First-principles data

compound; symmetry; functional; static k value; experiment
Pb2IF3; P4/nmm; r2SCAN+rVV10; 37.9; -
TlIF; C2/m; r2SCAN+rVV10; 17.0; -
wurtzite GaN; P63mc; r2SCAN+rVV10; 9.8; static permittivity 8.9 (wurtzite)
La2UO6; P-3m1; r²SCAN; 21.5; -
CsNaPtP2; Cmcm; r2SCAN+rVV10; 14.1; -
AsTeI; P3m1; r2SCAN+rVV10; 46.8; -
olivine-type Mg2GeSe4; -; r²SCAN; 10.6; -
Na3VS4; I-43m; r²SCAN; 13.0; -
Bi2TeS2; R3m; r²SCAN; 66.7; -
monoclinic Cu2GeS3; Cc; r²SCAN; 13.9; -
arsenopyrite-type RuSbTe; -; r²SCAN; 30.3; -
Li5OBr3; P4/mmm; r²SCAN; 13.8; -